Simulation summary

compound  system  method  remark  result
reaction IrCp(CO)2* → Ir(CO)2* + (Cp)* on Ir(111) precovered with 5.6 CO per nm²  in-plane cell area 1.61 nm²  optB88-vdW//rev-vdW-DF2  the same calculation in rev-vdW-DF2 missed its lab check on clean surfaces' barriers; an adsorbate's ring lies on the surface, and has nearly left its metal  activation barrier from the adsorbed reactant 0.53 eV
a bilayer of WSSe (S-W-Se from the bottom) on WSSe (Se-W-S from the bottom) in AbA BcB stacking  under a vertical pressure of 4 GPa, sites lettered from the bottom, anions in capitals  optB86b-vdW  not checked against measurements  electrostatic potential step (vacuum above minus below) -124.2 mV; interlayer shear mode of rigid layers 25.0 cm-1; interlayer breathing mode of rigid layers 44.1 cm-1; splitting of the top two valence bands at K 136 meV; mean electrostatic potential at the upper layer's atoms minus the lower's -123.1 mV